formula; system; method; remark; result
bare Pt(111) surface; "tetrakis(dimethylamido)hafnium adsorbed on a full inhibitor layer of butanal (bound by butanal → C4H7O* + ½ H2; 5.4 per nm²), 1.67 nm² cell, gas at 10 Pa"; transition-state theory on rev-vdW-DF2//r2SCAN+rVV10; "not checked against measurements; the reference layer relaxed to a lower form; with estimated vibrations"; common logarithm of the fraction of sites occupied by the intact molecule at equilibrium at 250 °C, disregarding reactions -11.0
a-Si3N4 with an areal density of 4.3 per nm² for NH2 and 4.3 per nm² for NH; reaction N-H* + Ni(dmap)2 → N-Ni(dmap)* + Hdmap (Ni(dmap)2 = bis(1-dimethylamino-2-propoxo)nickel), 2.33 nm² cell, gas at 10 Pa; transition-state theory on rev-vdW-DF2//r2SCAN+rVV10; "this method missed its lab check on sticking probabilities; a lower, reacted state exists; a structure isn't fully relaxed; an upper limit; its edge-sharing tetrahedra may be unusually reactive; its electronic state is in doubt; one patch of a glass that a learned potential made; the slab has a lower form"; "log10 of the net rate per site in s⁻¹ at 150 °C, ignoring competing reactions -3.6; log10 of the net rate per site in s⁻¹ at 250 °C, ignoring competing reactions -3.2; log10 of the net rate per site in s⁻¹ at 350 °C, ignoring competing reactions -2.8; log10 of the net rate per site in s⁻¹ at 450 °C, ignoring competing reactions -2.5"
(-111) facet of monoclinic HfO2 bearing 2.3 terminal and 6.9 bridging chlorine atoms per square nanometer; reaction Cl* + aniline → NHPh* + HCl, 1.31 nm² cell; optB88-vdW//r2SCAN+rVV10; "r2SCAN+rVV10 missed its lab check on barriers; a lower path may exist; includes the strain of a crowded layer; the saddle may be that of another motion"; "transition-state energy relative to the adsorbed state 1.54 eV; transition-state energy relative to the separated reactants 0.79 eV"
native oxide of Co metal (wurtzite CoO(0001) model, 5.7 bridging OH groups per nm²); bis(acetylacetonato)dicarbonylruthenium adsorbed, 1.40 nm² cell, gas at 10 Pa; transition-state theory on r2SCAN+rVV10; "not checked against measurements; a lower, reacted state exists"; common logarithm of the fraction of sites occupied by the intact molecule at equilibrium at 250 °C, disregarding reactions -5.5
bare W(110) surface; "reaction [C2H5O]* + MoF6 → F* + [C2H5O]MoF5 at a full inhibitor layer of ethanol (bound by EtOH → C2H5O* + ½ H2; 6.7 per nm²), 1.48 nm² cell"; r2SCAN+rVV10; "not checked against measurements; the top may be a constrained point on the way into the layer"; transition-state energy relative to the separated reactants -0.71 eV
a-Al2O3 with 7.2 F/nm²; reaction Hf(MeCp)2Me(OMe) → Hf(MeCp)2(OMe)* + Me* (Hf(MeCp)2Me(OMe) = methoxo(methyl)bis(methylcyclopentadienyl)hafnium), 2.22 nm² cell, gas at 10 Pa; transition-state theory on ωB97M-V//r2SCAN+rVV10; "r2SCAN+rVV10 missed its lab check on sticking probabilities; a lower path may exist; a structure isn't fully relaxed; one patch of a glass that a learned potential made; the product can fall back, so it assumes a further step that takes 1 s; the slab has a lower form; with estimated vibrations"; "log10 of the net rate per site in s⁻¹ at 150 °C, ignoring competing reactions -10.8; log10 of the net rate per site in s⁻¹ at 250 °C, ignoring competing reactions -8.7; log10 of the net rate per site in s⁻¹ at 350 °C, ignoring competing reactions -7.3; log10 of the net rate per site in s⁻¹ at 450 °C, ignoring competing reactions -7.4"
disordered RuO2 layer on Ru(0001), with 3.8 OH per nm² (a model of ruthenium's native oxide); "tricarbonyl(trimethylenemethane)ruthenium adsorbed on a full inhibitor layer of butylphosphonic acid (bound by BuPO3H2 + OH* → PC4H10O3* + H2O; 3.8 per nm²), 1.57 nm² cell"; optB88-vdW//r2SCAN+rVV10; "not checked against measurements; its electronic state is in doubt; one patch of a glass that a learned potential made"; molecular adsorption energy, E(surface + molecule) − E(surface) − E(molecule) -0.87 eV
clean TiN (100) facet; "reaction [C2H5S]* + Ru(EtCp)2 → EtCp* + [C2H5S]Ru(EtCp) (Ru(EtCp)2 = bis(ethylcyclopentadienyl)ruthenium) at a full inhibitor layer of diethyl disulfide (bound by Et2S2 → 2 C2H5S*; 2.8 per nm²), less one molecule per cell,, 1.78 nm² cell, gas at 10 Pa"; transition-state theory on rev-vdW-DF2//r2SCAN+rVV10; "not checked against measurements; from a constrained structure, not a true saddle; the constraint may raise the top; with estimated vibrations"; common logarithm of the forward reaction rate coefficient (per second, from the adsorbed state) at 250 °C -11.2
ZnO(0001) (wurtzite, hydroxylated, bridging OH 5.6/nm²); "reaction MoO2Cl2 → MoO2Cl* + Cl* at a full inhibitor layer of (dimethylamino)trimethylsilane (bound by SiMe3(NMe2) + H* → SiC3H9* + C2H7N; 2.8 per nm²), 1.44 nm² cell"; optB88-vdW//r2SCAN+rVV10; "not checked against measurements; a product has no bond to the surface, and might desorb; a surface atom is drawn up, over an unknown barrier; the polar slab has an unscreened field"; energy change of reaction from isolated reactants to adsorbed products -0.64 eV
bare Ru(0001); "reaction [C4H9S]* + AlH3(NMe3) → H* + [C4H9S]AlH2(NMe3) (AlH3(NMe3) = trihydrido(trimethylamine)aluminium) at a full inhibitor layer of butanethiol (bound by BuSH → C4H9S* + ½ H2; 5.7 per nm²), 1.57 nm² cell"; optB88-vdW//r2SCAN+rVV10; "not checked against measurements; other bonds change too"; "energy change of reaction from isolated reactants to adsorbed products 1.05 eV; reaction energy to the fully separated products, referenced to the separated reactants 1.03 eV"
bare Mo(110) surface; "reaction Ru(tmm)(CO)3 → Ru(tmm)(CO)2* + CO* (Ru(tmm)(CO)3 = tricarbonyl(trimethylenemethane)ruthenium) at a full inhibitor layer of acetylacetone (enol) (bound by Hacac → C5H7O2* + ½ H2; 3.3 per nm²), less one molecule per cell,, 1.54 nm² cell, gas at 10 Pa"; transition-state theory on rev-vdW-DF2//r2SCAN+rVV10; "not checked against measurements; from a constrained structure, not a true saddle; the top may be a constrained point on the way into the layer; the top may be too high; with estimated vibrations"; "common logarithm of the forward reaction rate coefficient (per second, from the adsorbed state) at 250 °C 5.3; log10(k_−1/s⁻¹) for the reverse step at 250 °C 0.2; log10(r_fwd / s⁻¹) per site at 250 °C, reverse reaction neglected -4.8"
amorphous SiO2 with 4.1 OH per nm²; "reaction O-[C3H9Si]* + NiCp2 → O-Ni(C5H5)* + [C3H9Si]C5H5 (NiCp2 = bis(cyclopentadienyl)nickel) at a full inhibitor layer of (dimethylamino)trimethylsilane (bound by SiMe3(NMe2) + H* → SiC3H9* + C2H7N; 2.8 per nm²), 1.45 nm² cell"; r2SCAN+rVV10; "not checked against measurements; one patch of a glass that a learned potential made; the slab has a lower form"; "transition-state energy relative to the separated reactants 2.73 eV; transition-state energy relative to the adsorbed state 3.28 eV; reaction energy to the fully separated products, referenced to the separated reactants 1.83 eV"
bare Co(0001) surface; "reaction HfCl4 → HfCl3* + Cl* at a full inhibitor layer of trimethoxy(propyl)silane (bound by Si(nPr)(OMe)3 → SiC6H15O3* + ½ H2; 1.4 per nm²), less one molecule per cell,, 1.47 nm² cell, gas at 10 Pa"; transition-state theory on rev-vdW-DF2//r2SCAN+rVV10; "not checked against measurements; from a constrained structure, not a true saddle; the product can fall back, so it assumes a further step that takes 1 s; with estimated vibrations"; "log10 of the net rate per site in s⁻¹ at 150 °C, ignoring competing reactions -0.8; log10 of the net rate per site in s⁻¹ at 250 °C, ignoring competing reactions -0.4; log10 of the net rate per site in s⁻¹ at 350 °C, ignoring competing reactions -0.2"
bare Cu(111); "reaction Si(OH)(OtBu)3 → C12H27O4Si* + H* (by O-H scission; Si(OH)(OtBu)3 = tris(tert-butoxy)(hydroxy)silane) at a full inhibitor layer of butanethiol (bound by BuSH → C4H9S* + ½ H2; 6.1 per nm²), less one molecule per cell,, 1.48 nm² cell, gas at 10 Pa"; transition-state theory on rev-vdW-DF2//r2SCAN+rVV10; "not checked against measurements; a surface atom is drawn up, over an unknown barrier; from a constrained structure, not a true saddle; the inhibitors move aside, over an unknown barrier; with estimated vibrations"; "Arrhenius activation energy at 250 °C, relative to the adsorbed state 3.01 eV; common logarithm of the forward reaction rate coefficient (per second, from the adsorbed state) at 250 °C -14.9; log10 of the probability of reaction per gas-surface collision at 250 °C -30.3"
clean NiAl (110) facet; reaction Hf(OtBu)4 → Hf(OtBu)3* + OtBu* (Hf(OtBu)4 = tetrakis(tert-butoxo)hafnium), 0.92 nm² cell; optB88-vdW//r2SCAN+rVV10; "r2SCAN+rVV10 missed its lab check on barriers; crowded by its periodic images; the saddle may be that of another motion"; "transition-state energy relative to the adsorbed state 1.24 eV; transition-state energy relative to the separated reactants -0.86 eV"
(110)-oriented silicon terminated with one hydrogen per topmost surface atom; (cyclopentadienyl)tris(dimethylamido)hafnium adsorbed, 1.25 nm² cell, gas at 10 Pa; transition-state theory on HSE06-D3(BJ)//r2SCAN+rVV10; not checked against measurements; common logarithm of the fraction of sites occupied by the intact molecule at equilibrium at 250 °C, disregarding reactions -8.9
clean (001) surface of C54-TiSi2; "H2O adsorbed on a full inhibitor layer of aniline (bound by aniline → C6H6N* + H*; 4.5 per nm²), 1.57 nm² cell, gas at 10 Pa"; transition-state theory on r2SCAN+rVV10; "this method missed its lab check on layers' densities and losses; the slab has a lower form"; common logarithm of the fraction of sites occupied by the intact molecule at equilibrium at 250 °C, disregarding reactions -3.6
hydroxylated m-ZrO2(-111) with 4.5 bridging OH/nm²; reaction O-H* + Ru(cymene)(chd) → O-Ru(chd)(cymene·H)* (Ru(cymene)(chd) = (1,3-cyclohexadiene)(p-cymene)ruthenium), 1.33 nm² cell; optB88-vdW//r2SCAN+rVV10; "r2SCAN+rVV10 missed its lab check on barriers; a lower path may exist"; "transition-state energy relative to the adsorbed state 1.55 eV; transition-state energy relative to the separated reactants 0.25 eV"